{"formula": "IrNi3Cu3", "sg": "I4mm", "xc": "PBEsol+DMFT", "computed VBM–CBM gap [eV]": 0.0}
{"formula": "Sr2FeAsO6", "sg": "I4/m", "case": "AFM, alternating (110) planes", "xc": "GW (G0W0@r2SCAN)", "remark": "doubtful: differences from other cells or methods may come from unequal k-meshes, smearings or other settings", "50th-percentile optical transition energy [eV]": 8.373}
{"formula": "MgO10", "sg": "P4/mmm", "xc": "r2SCAN+D3(BJ)", "lowest optical-branch frequency at the BZ center (negative for an imaginary mode) [cm-1]": -272.0, "reflectance (589 nm) [%]": 94.37, "refractive index at 589 nm": 0.076, "extinction coefficient at 589 nm": 2.056, "refractive index at 193 nm": 0.900, "extinction coefficient at 193 nm": 0.659}
{"formula": "Nb4GaC2Sb", "sg": "P-6m2", "case": "at 3 GPa", "xc": "DFT-LDA", "density of electronic states g(E) within roughly 0.2 eV on either side of the Fermi level [states/eV per atom]": 0.379}